DFT results

At the r2SCAN level, FeCu₄Al₅ intermetallic in P4/mmm, No. 123 shows a largest spin moment within a sphere of 1.00 μB.
According to r2SCAN, Hf₂Fe₉Al₈ intermetallic in R3̄m, No. 166 has a largest spin moment within a sphere of 2.26 μB.
At the r2SCAN+U level, sodium iron zirconium fluoride (NaFeZr₂F₁₁) in C2/m, No. 12 shows a largest spin moment within a sphere of 3.48 μB.
According to r2SCAN+rVV10, gallium chromium sulfide (Ga₂CrS₄) in P1̄, No. 2 has a largest spin moment within a sphere of 3.27 μB.
At the r2SCAN level, Mg₂Fe₃Sn intermetallic in R3̄m, No. 166 shows a largest spin moment within a sphere of 2.75 μB.
According to r2SCAN+rVV10, CeRbSeTe in R3m, No. 160 has a largest spin moment within a sphere of 1.03 μB.
At the r2SCAN level, lanthanum manganese germanide (La₁₁Mn₄Ge₆) in C2/m, No. 12 shows a largest spin moment within a sphere of 3.81 μB.
According to r2SCAN, cobalt aluminum germanide (Co₆Al₅Ge) in Cmmm, No. 65 has a largest spin moment within a sphere of 0.71 μB.